First-principles data

DFT-HSE06 predicts that a Te-for-O substitution in bixbyite In2O3 (charge +1, spin 1/2, about C1 symmetry, nucleus: In with 6 O at 2.16 to 2.21 Å, 5.2 Å from the atom with the most spin) (remark: this charge is never the stable one; the isotropic part lacks core polarization) has an isotropic ¹¹⁵In hyperfine coupling a of 45.3 MHz and an axial ¹¹⁵In hyperfine coupling b (A∥ = a + 2b) of 1.51 MHz.
DFT-HSE06 gives an O-for-P substitution complexed with a H interstitial in ZB InP (charge +1, spin 1/2, about C3v symmetry, nucleus: In with 1 H at 2.42 Å and 3 P at 2.54 Å, 2.42 Å from the atom with the most spin) (remark: this charge is never the stable one; the isotropic part lacks core polarization) an isotropic ¹¹⁵In hyperfine coupling a of 1215 MHz and an axial ¹¹⁵In hyperfine coupling b (A∥ = a + 2b) of 130 MHz.
DD-PBE0 on HSE06 geometries gives a Mg-for-Zn substitution complexed with a W-for-In substitution in InGaZnO4 (P2/m) (Ga and Zn ordered in rows, charge +1, spin 1, on the In site with 6 O at a mean 2.19 Å, about C1 symmetry, nucleus: In with 6 O at 2.14 to 2.23 Å, 3.34 Å from the atom with the most spin) (remark: sensitive to the k-mesh; the isotropic part lacks core polarization) an isotropic ¹¹⁵In hyperfine coupling a of 231 MHz and an axial ¹¹⁵In hyperfine coupling b (A∥ = a + 2b) of 2.66 MHz.